Q: What does LDA give for CaLi$_{2}$ (space group #141)?
A: The density of electronic states g(E) within roughly 0.4 eV on either side of the Fermi level is 0.782 states/eV per atom.

Q: What does r2SCAN+D3(BJ)-ATM+SOC give for a neutral Si vacancy (site 6 of 6) in HfZrTi2Si8 (space group Amm2) (36-atom cell)?
A: The density of electronic states g(E) within roughly 0.4 eV on either side of the Fermi level is 0.266 states/eV per atom.